Simulation summary

## K$_2$BaSnTe$_4$ (I$\bar{4}$2m)
HSE06 hybrid DFT results
calculated direct gap E$_g$^dir: 1.72 eV
calculated E$_g$ (with SOC): 1.63 eV
D$_{calc}$: 4.57 g cm⁻³
energy above the lowest-energy combination of other phases: 5 meV atom⁻¹
experiment: K2BaSnTe4 (cubic): density = 4.745 g/cm³ (single crystal, calculated from X-ray cell)

## Mn$_5$Al (P2/m), (001) face, slab: large
RPBE results
remark: relaxed again to a volume 11% smaller than its try's
RPBE-calculated carbon adsorption energy ΔE_C*: 1.66 eV
RPBE-calculated oxygen adsorption energy ΔE_O*: -1.17 eV
RPBE adsorption energy difference E$_{ads}$(C) − E$_{ads}$(O): 2.82 eV

## Ti$_5$Si (R32)
DFT-LDA results
average volume per atom: 15.2 A^3/atom

## Ag$_2$HgSiTe$_2$Se$_2$ (C2), hydrogen in an interstitial position
the study of a defect (r²SCAN+rVV10, against HSE06's band edges) results
E$_f$(defect) at E$_F$ = (E$_V$ + E$_C$)/2 for the most favorable chemical potentials: 1.34 eV

## Cr$_3$AlC$_2$ (P$\bar{6}$m2)
r2SCAN meta-GGA results
largest atomic magnetic moment: 1.85 μB
saturation magnetization: 1.01 T
spin polarization ratio at the Fermi energy (absolute value): 66 %
ferromagnetic stabilization energy relative to the lowest competing magnetic order: 16 meV per magnetic atom

## Mg$_2$GaPN$_4$ (Pmn2$_1$)
HSE06 hybrid DFT results
calculated direct gap E$_g$^dir: 4.07 eV
calculated E$_g$ (with SOC): 4.07 eV
D$_{calc}$: 3.89 g cm⁻³
energy above the lowest-energy combination of other phases: 32 meV atom⁻¹

## Ba$_2$PdO$_4$ (I4/mmm)
r2SCAN meta-GGA results
remark: the magnetic order is undecided
largest atomic magnetic moment: 0.09 μB
saturation magnetization: 0.02 T
spin polarization ratio at the Fermi energy (absolute value): 5 %
ferromagnetic stabilization energy relative to the lowest competing magnetic order: 0.0 meV per magnetic atom

## ordered GeTe$_{0.2}$Se$_{0.8}$ (C2/m)
r²SCAN+rVV10 results
total magnetic moment per atom: 0.00 Bohr magnetons per atom